| Crystal | Space group | Case | Method | Remark | Result |
|---|---|---|---|---|---|
| trigonal GaInSb2 | P3m1, trigonal | (11-20)-oriented surface, 6.7 Å film | PBE | - | CBM depth below vacuum 4.38 eV |
| tetragonal Ti4CS | I-4m2, tetragonal | (100)-oriented surface, 6.7 Å film | RPBE | doubtful: it includes the strain energy of another functional's geometry | surface energy per unit area 1.05 J m-2 |